DFT results

Ti2Zr2MoC5 in R3m, neutral Zr-on-Mo antisite defect (Zr(Mo)), periodic cell with 40 atoms | r2SCAN+rVV10 | density of states within about 0.4 eV of the Fermi level 0.224 states/eV per atom
SrRu2GeAs in I4mm, Au on the Ru site (Au(Ru)), 1 out of 10 | SG4 | density of states within about 0.4 eV of the Fermi level 0.404 states/eV per atom
hexagonal perovskite Ba5Ta4O15, Si on the O site (Si(O)) (site 3 of 3), 1 out of 15 | r2SCAN+rVV10 (remark: doubtful: the moment doesn't fit the electron count, so bands are partly filled on this k-mesh) | calculated widest gap near the Fermi level 0.733 eV | calculated gap between filled and empty levels 0.000 eV [measured: undoped Ba5Ta4O15 (hexagonal layered perovskite, P-3m1): optical gap 3.97 eV (powder, 298 K, UV-vis diffuse reflectance)]
AuAgIn4 in P4/mmm, Cd on the Ag site (Cd(Ag)), 1 out of 4 | r2SCAN+SOC (remark: doubtful) | density of states within about 0.4 eV of the Fermi level 0.319 states/eV per atom